Calculated properties

Task: estimate the TPSSh result for NaInPH [P63mc, hexagonal].
Answer: calculated band-gap energy 2.22 eV

Task: estimate the HSE06 result for Mg2Ge2PSb3 [C2, monoclinic].
Answer: formation enthalpy -0.17 eV/atom

Q: What does MACE-MPA-0 (machine-learned potential) give for TaWMo2C4 [P3m1]?
A: The V/N is 10.6 A^3/atom.

Q: What does HSE06+D3 give for C4H6N2S2Ge [Pmmn, orthorhombic]?
A: The calculated band-gap energy is 4.65 eV.